Simulation summary

When W solute atom in the Σ9 (114)/[11̄0] symmetric tilt GB of face-centred cubic Ir (substitutional at the most open Ir site, one solute per 1.25 nm²) is calculated with r2SCAN (remark: this method missed its lab check), the impurity segregation energy with respect to the substitutional position in bulk Ir (negative = attractive) is -0.07 eV.
When an O atom (bonded to 1 In and 2 Zn at 1.86 to 2.06 Å) in a-In–Ga–Zn–O with cation ratio In:Ga:Zn = 2:3:1 (melt-quench model no. 3, without defects) is calculated with LAK on r2SCAN geometries (remark: such values missed their lab check; a learned potential made the glass), the nuclear quadrupole coupling constant C_Q of ¹⁷O is 4.13 MHz.
When the Hf–La complex (HfAl–LaAl) in alpha-Al₂O₃ (charge 0, spin 1/2, about C3 symmetry, nucleus: O with 2 Al at 1.83 to 1.84 Å, 1 Hf at 2.11 Å and 1 La at 2.48 Å, 2.11 Å from the atom with the most spin, mean of 3 alike) is calculated with PBEsol on HSE06 geometries, the ¹⁷O hyperfine coupling (A_xx + A_yy + A_zz)/3 is -0.46 MHz, the axial component of the ¹⁷O hyperfine tensor, (A∥ − A_iso)/2 is -3.24 MHz, the C_Q(¹⁷O) is -3.32 MHz and the Voronoi atomic spin population ρ is 0.049 electrons.
When an N atom (in C6H18N3Ti; bonded to 2 C and Ti) of the adsorbed product of the step Ti(NMe2)4 → Ti(NMe2)3* + NMe2* on bare AlN(10-10) (coverage 1.08 per nm²) is calculated with PBEsol ΔSCF on r2SCAN+rVV10 geometries (remark: not checked against measurements; the product may have lower forms), the N 1s core-level shift with respect to N bound to 2 C and Ti in gaseous Ti(NMe2)4 is 0.14 eV.
We ran PBEsol ΔSCF on r2SCAN+rVV10 geometries on a C atom (bonded to H, 2 C and Mo; C-C 1.39 to 1.42 Å, C-Mo 2.40 Å; one of 5 alike) of intact adsorbed Mo(C6H6)2 on clean Ru(0001) (adsorbed at an areal density of 0.99/nm²) (remark: not checked against measurements; partly dissociated, with a bond stretched by over 18%; at best metastable, as a reacted form is lower; a charge-transfer final state, so the main line may lie higher) and found that its core-level C 1s binding-energy shift (relative to C bonded to H, 2 C and Mo in gaseous Mo(C6H6)2, after adding the adsorbate-free surface's work function) is -0.01 eV.
We ran r2SCAN molecular dynamics on a struck Te lattice atom in Sb₂Te₃ (tetradymite structure, PKA bonded to 6 Sb, 140-atom supercell at 0 K, r2SCAN+rVV10 lattice constants, recoil direction [0.66 -1 0.34 -0.02], 48° off the nearest bond direction, impact parameter 0.9 Å to the Te atom 4.2 Å ahead) (remark: not checked against measurements) and found that its stored defect energy after relaxation (15.7 eV PKA) is 3.51 eV and its stored defect energy after relaxation (17.2 eV PKA) is 3.51 eV.
We ran ωB97M-V/SMD//B3LYP-D4 on Si-Si bond cleavage in SiF₃-SiH₂PH₂ by OH⁻ in aqueous solution (P-doped Si cluster model) (explicit solvation by 3 further H2O, 1 mol dm⁻³ etchant, by an associative mechanism) (remark: this method missed its lab check; in ωB97M-V/SMD it lies below a neighboring minimum, so is no barrier from that side) and found that its ΔG‡ of TS3 (step with 2 H transfers) with respect to the separated reactants at 25 °C is -15.8 kJ mol⁻¹.
We ran rev-vdW-DF2 on Zn substituting for one Al atom in the top layer of Al/Ru-terminated RuAl(110) and found that its signed vertical distance of Zn above the clean slab's top atoms is 0.14 Å, its off-site displacement of Zn is 0.14 Å, its minimum Zn–Ru interatomic distance is 2.61 Å, its minimum Zn–Al interatomic distance is 2.98 Å, its Bader charge of the zinc atom is 0.17 e and its maximum displacement of the host atoms is 0.03 Å.
When the reaction La-O + NH3 → La-NH2 + H-O of one molecule with one La-O bond in La₂Si₂O₇ (amorphous) (representative site with a 2.64 Å La–O bond, target La bound to 8 O, leaving O bound to 1 Si and 3 La inclined at 94°, 98° and 113° to the bond, post-reaction) is calculated with r2SCAN+rVV10 (remark: a learned potential made the glass; other bonds change too; the attacked bond doesn't fully break), the attacked-La Bader charge is 2.21 e, the Bader charge on the leaving O atom is -1.52 e, the net atomic charge of the molecule's N from Bader analysis is -1.45 e and the q_Bader(transferred H) is 0.66 e.
When the gas-phase ligand exchange Ti(CH3)2Cp2 + BH3 → TiH(CH3)Cp2 + BH2CH3 is calculated with ωB97M-V//ωB97X-D3(BJ), the κ_Eck at 100 °C for the highest-lying TS is 1, the κ_Eck at 200 °C for the highest-lying TS is 1, the κ_Eck at 300 °C for the highest-lying TS is 1 and the κ_Eck at 400 °C for the highest-lying TS is 1.
We ran rev-vdW-DF2 on a 4-atom Nb cluster on the bare MgO(100) surface (putative global minimum, unreacted with the surface) (remark: the same calculation in r2SCAN+rVV10 missed its lab check; the program warned about an electronic state) and found that its average energy per atom needed to remove all atoms of the cluster from the surface to vacuum as free atoms is 4.70 eV.
When a struck N lattice atom in Si₂N₂O (sinoite (c < b < a), bonded to 3 Si, 200-atom model, 0 K, kick ~3° from [100], 59° from aiming at a bonded neighbour, trajectory line 1.1 Å from the O atom 2.5 Å ahead, 18.8 eV knock-on, one trajectory) is calculated with r2SCAN molecular dynamics, the E_kin of the PKA at 2.8 fs is 17.18 eV, the E_kin of the PKA at 3.5 fs is 16.42 eV, the E_kin of the PKA at 5.65 fs is 14.04 eV, the E_kin of the PKA at 7.96 fs is 11.70 eV, the E_kin of the PKA at 12.26 fs is 7.52 eV and the E_kin of the PKA at 17.54 fs is 5.01 eV.
When a Ga atom (bonded to 4 O; 3.53 Å from the defect) at an O vacancy holding one H (charge +1; as H on metal; the missing O was bonded to 2 Ga and 1 Zn; nearest metals Ga at 1.8 Å, Zn at 2.0 Å, Ga at 3.1 Å, Ga at 3.5 Å and Zn at 3.6 Å) in a-GaZnO (Ga:Zn = 1:1) is calculated with LAK on r2SCAN geometries (remark: such values missed their lab check; a learned potential made the glass; the sign means little, as η is near 1), the ⁷¹Ga quadrupolar coupling constant C_Q is -7.9 MHz.
When an O atom (bonded to 2 Ga and 2 Zn; 3.02 Å from the defect) at an O vacancy (charge +2; the missing O was bonded to 2 Ga and 1 Zn; nearest metals Ga at 2.0 Å, Ga at 2.3 Å, Zn at 2.5 Å, Ga at 3.1 Å and Ga at 3.4 Å) in amorphous Ga-Zn oxide (Ga:Zn = 2:1) is calculated with HSE06 on r2SCAN geometries (remark: such values missed their lab check; a learned potential made the glass; includes a lasting rearrangement of the glass), the nuclear quadrupole coupling constant C_Q of ¹⁷O is -4.13 MHz.
When the aqueous cleavage of the Zr-N bond of ZrF3-NHZr(OH)3 (a cluster model of the oxidised surface of a nitride of Zr) by HF2⁻ (3 further explicit waters, etchant at 1 mol/L, a path on which the metal first binds the new group) is calculated with ωB97M-V/C-PCM//B3LYP-D4 (remark: this method missed its lab check; includes the metal's uptake of water; the metal may hold too few waters; forms with a further bridge, which can be much lower, were left out), the relative free energy of TS2 at 25 °C (Zr-F bond formation, separated reactants taken as zero) is -240.6 kJ mol⁻¹ and the G(TS3, Zr-N breaking) − ΣG(isolated reactants) at 25 °C is -238.4 kJ mol⁻¹.
When gaseous TeMePh (name: methyl(phenyl)tellurium) is calculated with G0W0@ωB97X-D3(BJ)//ωB97X-D3(BJ) (remark: not checked against measurements), the E_B of occupied level 20 (numbered from the HOMO, degenerate levels grouped) is 23.6 eV and the E_B of occupied level 21 (numbered from the HOMO, degenerate levels grouped) is 26.3 eV.